With PBE0-D3(BJ)/SMD//B3LYP-D4, we obtain for HCl-induced splitting of In(OH)2(H2O)-SbH2 (InSb model cluster) at its In–Sb bond under aqueous conditions (3 further explicit waters, etchant at 1 mol/L, its parts already together, a path on which the metal first binds the new group) (remark: this method missed its lab check; includes the metal's uptake of water; the metal may hold too few waters) a Gibbs energy of the second intermediate relative to the separated reactants (with the bond whole and a new group other than water on the metal, 25 °C) of 14.5 kJ/mol.

Calculations on HCl-induced splitting of TiF3-OTi(OH)3 (TiO2 model cluster) at its Ti–O bond under aqueous conditions (3 further explicit waters, etchant at 1 mol/L, its parts already together, a path on which the metal first binds the new group) with LC-ωPBE-D3(BJ)/SMD//B3LYP-D4 (remark: this method missed its lab check; a structure keeps a stray imaginary mode; includes the metal's uptake of water; the metal may hold too few waters; forms with a further bridge, which can be much lower, were left out) yield a Gibbs energy of the second intermediate relative to the separated reactants (with the bond whole and a new group other than water on the metal, 25 °C) of -23.5 kJ/mol.